Calculated properties

1. O3SrTa (space group #127): MACE-MPA-0 (machine-learned potential) GH 67.38 GPa, VRH Young's modulus 178.6 GPa, stiffness matrix element C11 232.3 GPa, stiffness matrix element C12 135.4 GPa, stiffness matrix element C13 116.4 GPa, stiffness matrix element C33 343.6 GPa
2. AuKS (space group #63): PBEsol GH 7.81 GPa, VRH Young's modulus 20.23 GPa, νH 0.295, polycrystalline longitudinal elastic wave velocity vl 2.207 km s⁻¹, vt (polycrystal) 1.190 km s⁻¹
3. N4TaTi2W (space group #139): MACE-MPA-0 (machine-learned potential) GH 74.72 GPa, VRH Young's modulus 206.7 GPa, stiffness matrix element C11 578.1 GPa, stiffness matrix element C12 152.6 GPa, stiffness matrix element C13 141.3 GPa, stiffness matrix element C33 626.2 GPa
4. Bi2Cu2Zr (space group #164): PET-OMAD-S (machine-learned potential) GH 18.20 GPa, VRH Young's modulus 47.66 GPa, stiffness matrix element C11 113.1 GPa, stiffness matrix element C12 45.20 GPa, stiffness matrix element C13 19.70 GPa, stiffness matrix element C33 39.89 GPa
5. HfN3Y2 (space group #164): PET-OMat-S (machine-learned potential) GH 136.8 GPa, VRH Young's modulus 329.5 GPa, stiffness matrix element C11 363.7 GPa, stiffness matrix element C12 93.34 GPa, stiffness matrix element C13 98.55 GPa, stiffness matrix element C33 364.4 GPa
6. BaCa2Zn2 (space group #65): MACE-MPA-0 (machine-learned potential) (remark: doubtful: it relaxed to a cell whose proportions differ from the given one's by over 8%) GH 10.40 GPa, VRH Young's modulus 26.41 GPa, νH 0.270, polycrystalline longitudinal elastic wave velocity vl 3.069 km s⁻¹, vt (polycrystal) 1.723 km s⁻¹, Debye temperature from elastic constants 177.9 K
7. ordered Cd0.25Hg0.5Zn0.25Te0.75S0.25 (space group #8): PBEsol GH 16.43 GPa, VRH Young's modulus 44.16 GPa, maximum phonon frequency at Γ (simulation cell) 255.8 cm-1, CdHg2ZnTe4–CdHg2ZnS4 mixing energy (Cm endmembers as reference) 25.14 meV/atom, νH 0.344, polycrystalline longitudinal elastic wave velocity vl 3.181 km s⁻¹
8. Pb3Te4Zn (space group #12): GFN1-xTB (tight binding) GH 26.22 GPa, VRH Young's modulus 70.17 GPa, νH 0.338, polycrystalline longitudinal elastic wave velocity vl 3.524 km s⁻¹, vt (polycrystal) 1.742 km s⁻¹, Debye temperature from elastic constants 190.0 K
9. Al2N3Sc (space group #119): PBEsol GH 69.61 GPa, VRH Young's modulus 184.9 GPa, stiffness matrix element C11 329.5 GPa, stiffness matrix element C12 57.58 GPa, stiffness matrix element C13 148.9 GPa
10. Cu3S2Se (space group #160): SevenNet-0 (machine-learned potential) GH 14.03 GPa, VRH Young's modulus 39.78 GPa, stiffness matrix element C11 94.75 GPa, stiffness matrix element C12 71.56 GPa, stiffness matrix element C13 69.32 GPa, stiffness matrix element C33 123.3 GPa
11. Sc2Al3N5 (space group Imm2): PET-OMat-S (machine-learned potential) GH 75.92 GPa, VRH Young's modulus 196.6 GPa, νH 0.295, polycrystalline longitudinal elastic wave velocity vl 8.894 km s⁻¹, vt (polycrystal) 4.797 km s⁻¹, Debye temperature from elastic constants 693.9 K
12. MgNiSi (space group #129): PET-OMAD-S (machine-learned potential) GH 35.78 GPa, VRH Young's modulus 94.65 GPa, stiffness matrix element C11 148.1 GPa, stiffness matrix element C12 37.33 GPa, stiffness matrix element C13 71.08 GPa, stiffness matrix element C33 152.8 GPa